When Si2Te3 [R3] is calculated with HSE, the volume per atom is 47.1 Å^3/atom.

When BeCoAlO4 [P4122] is calculated with r2SCAN+U, the theoretical band gap E_g is 3.20 eV.

When hexagonal Al3S6Si [No. 174] is calculated with r²SCAN, the volume per atom is 24.3 Å^3/atom.

We ran r²SCAN on Sc8OsIr7 [Pm-3m] and found that its elastic shear modulus is 90 GPa and its modulus of elasticity is 233 GPa.

When orthorhombic Al3GeLiSb2 [No. 44] is calculated with HSEsol, the theoretical direct band gap is 1.42 eV, the theoretical density is 4.00 g cm⁻³ and the energy relative to competing phases is 38 meV per atom.

When trigonal ordered LuCu3In1.5Ga0.5O6 [No. 162] is calculated with r2SCAN+U, the bulk modulus is 141 GPa.

We ran rev-vdW-DF2 on ferruccite (BF4Na) [No. 63] and found that its theoretical density is 2.53 g cm⁻³ and its energy relative to competing phases is -180 meV per atom. In experiments on it, the density is 2.47 g/cm³ (orthorhombic).

When a (100)-oriented cubic F7PSi surface [No. 198] is calculated with r2SCAN+rVV10, the surface energy γ is 0.11 J m-2.

We ran r²SCAN on cubic cesium germanide CsGe [No. 218] and found that its formation energy is -0.32 eV atom⁻¹.

When triclinic titanium tungsten oxide TiWO5 [No. 2] is calculated with HSE06, of the electrons alone, at long wavelengths, the refractive index is 2.310 and the birefringence δ is 0.199.

We ran HSE on trigonal magnesium hafnium vanadium nitride MgHfV2N4 [No. 164] and found that its theoretical direct band gap is 0.36 eV.

We ran anisotropic Eliashberg theory in r2SCAN on cubic Zr3Zn intermetallic [No. 223] (spin-orbit: if heavy) and found that its anisotropic Migdal–Eliashberg critical temperature T_c (r²SCAN, SOC-corrected where applicable) is 6.2 K.

We ran r2SCAN, with a core hole on rhombohedral F3O3Ta2 [No. 166] (element: Ta) and found that its site-averaged tantalum 4f7/2 XPS binding energy calculated with a core hole is 24.93 eV and its largest Ta 4f7/2 core-level shift between any two sites is 0.00 eV.

We ran r2SCANh on monoclinic mercury vanadium oxide HgV2O6 [No. 12] and found that its theoretical band gap E_g is 3.67 eV.

When rhombohedral hafnium indium phosphide Hf3In2P2 [No. 166] is calculated with r²SCAN, the formation energy is -0.79 eV atom⁻¹.

When a (010)-oriented orthorhombic AsBe4Si surface [No. 65] is calculated with r²SCAN, the surface energy γ is 0.06 J m-2.

When YNb3O6 [Cm] is calculated with HSE, the BTE-calculated a-axis lattice thermal conductivity κ_L at T = 300 K at the HSE06 level is 8.41 W/(m K), the κ_lat along the b axis at 300 K from the phonon Boltzmann equation in HSE06 is 7.73 W/(m K), the lattice thermal conductivity along the c axis at 300 K (BTE, HSE06) is 7.00 W/(m K), the MFP below which phonons contribute 50% of κ_lat at 300 K (HSE06, BTE) is 44.9 nm, the average isotopically pure lattice thermal conductivity at 300 K (BTE, HSE06) is 7.71 W/(m K) and the relative contribution of four-phonon processes to the scattering of heat-carrying modes at 300 K, from the Boltzmann transport equation with HSE06 is 3.7 %.

When rhombohedral thallium barium niobium oxide TlBa2NbO6 [No. 148] is calculated with HSE, the theoretical direct band gap is 3.97 eV, the theoretical density is 7.50 g cm⁻³ and the energy relative to competing phases is -26 meV per atom.

When monoclinic Cs2Hf3O8 [No. 11] is calculated with r2SCAN0, the clamped-ion dielectric permittivity ε(∞) is 2.95, the minimum optical phonon frequency at q = 0 is 42 cm-1 and the highest phonon frequency at Γ with the non-analytical term correction is 996 cm-1.

We ran HSE06, on the structure from r2SCAN+rVV10 on SnSi [P63mc] and found that its optical dielectric constant ε_∞ calculated with HSE06 is 13.02.

When Sc3Sb2Te [Immm] is calculated with Eliashberg theory (on r2SCAN's linear response, with PBEsol's spin-orbit correction), the μ₀H_c(0 K) is 0 mT.

When CaMgMn2O4 [Cmmm] is calculated with r²SCAN, the max. atomic moment is 4.18 Bohr magnetons, the spontaneous magnetization is 0.00 T and the energy advantage of parallel spin alignment over the best alternative arrangement is -88 meV per magnetic atom.

We ran r2SCAN+rVV10, from the Fermi surface on SnSb4 [R-3m] and found that its ⟨ω_p⟩ is 9.66 eV.

We ran r2SCAN+U on rhombohedral ordered Na4.5Li1.5Fe3P4O16 [No. 146] and found that its volume per atom is 12.9 Å^3/atom.

When monoclinic Mg3AuGa3 intermetallic [No. 12] is calculated with r2SCAN, from the Fermi surface, the ⟨ω_p⟩ is 5.31 eV.

When rhombohedral calcium zinc oxide CaZnO2 [No. 166] is calculated with r²SCAN, the theoretical density is 4.94 g cm⁻³, the energy relative to competing phases is 102 meV per atom and the cohesive energy is 4.63 eV atom⁻¹.

When rhombohedral lanthanum titanium oxide La2Ti4O11 [No. 161] is calculated with HSE, the theoretical band gap E_g is 4.34 eV.

When cubic C7Si [No. 215] is calculated with r²SCAN, the theoretical direct band gap is 3.18 eV.

We ran r2SCAN+rVV10 on CdGa4As2Se4 [C222] and found that its volume per atom is 24.4 Å^3/atom.

We ran r2SCAN+rVV10 on hexagonal rubidium copper selenide RbCuSe [No. 194] and found that its net magnetization is 0.00 μ_B/atom.

When tetragonal calcium magnesium cobalt hydride CaMgCoH6 [No. 129] is calculated with r²SCAN, the max. atomic moment is 0.39 Bohr magnetons, the spontaneous magnetization is 0.00 T, the modulus of the electron spin polarization P(E_F) is 0.00 % and the energy advantage of parallel spin alignment over the best alternative arrangement is -10 meV per magnetic atom.

When Sn3Te2Se [Pnma] is calculated with HSE, the theoretical band gap E_g is 0.50 eV.